Al2Se2S in Imm2, No. 44; r²SCAN+rVV10; calculated energy gap: 2.62 eV
LaTlOSe in C2/m, No. 12; r2SCAN; theoretical density: 7.12 g/cm3; energy relative to competing phases: 100 meV atom⁻¹; crystal binding energy relative to isolated atoms: 5.04 eV atom⁻¹
CdSrGe in Pnma, No. 62; r2SCAN; shear modulus G: 30.5 GPa; Young's modulus E: 76 GPa
InTbF6 in Fm-3m, No. 225; HSE06 (remark: 4f levels left out); calculated direct band gap: 8.39 eV
matteuccite (NaHSO4·H2O); r²SCAN+rVV10; theoretical density: 2.22 g/cm3; energy relative to competing phases: -2 meV atom⁻¹; crystal binding energy relative to isolated atoms: 4.03 eV atom⁻¹ [measured: density = 2100 kg/m³ (298 K)]
W2Br3Cl3 in Pmma, No. 51; r²SCAN+U+rVV10; calculated energy gap: 3.51 eV
Sc3YO6 in P6_3/m, No. 176; PBE; calculated direct band gap: 3.88 eV
IrGe4 in P3121; r2SCAN; Fermi-level density of states projected onto germanium p orbitals: 0.153 per eV per atom of any kind